| Crystal | Symmetry | Functional | Remark | Calculated band gap [eV] |
|---|---|---|---|---|
| beryllium manganese telluride (Be2MnTe3) | Imm2, no. 44 | r²SCAN+rVV10 | - | 1.81 |
| TbOs4B4 | P42/n | r²SCAN+rVV10 | 4f levels left out | 0.00 |
| mercury molybdenum selenide (HgMo3Se6) | C2/m, no. 12 | HSE06 with spin-orbit coupling | - | 1.37 |
| zinc nickel fluoride (ZnNi3F8) | R-3, no. 148 | r²SCAN+U | - | 4.69 |
| AlSnSbTe | R3m, no. 160 | r²SCAN+rVV10 | - | 0.32 |
| CuFe2P2N5 | Cmc21, no. 36 | hybrid DFT (HSE06) | - | 3.12 |
| CsRbMgGeTe4 | I-4 | r²SCAN+rVV10 | - | 1.35 |
| caesium sulfide | Fm-3m, no. 225 | HSE06+D3 | - | 3.04 |